According to r²SCAN, W2NiAl3 in R-3m has a unit-cell edge length a of 4.991 Å, a c-axis length of 11.36 Å, a theoretical density of 10.32 g cm⁻³, a nearest-neighbor distance averaged over all atoms of 2.499 Å and an average distance d_avg from W to the 16 nearest atoms of 2.890 Å.
According to AFQMC, MgCN₂ in No. 119 has a cohesive energy (E_coh) of 5.285 eV atom⁻¹.
According to vdW-DF3-opt2, GePb8C in R3m has a calculated band gap E_g of 0.00 eV.
At the PET-OMAD-S (machine-learned potential) level, Na₈Se₃O in No. 221 shows a volume of 22.8 Å³/atom.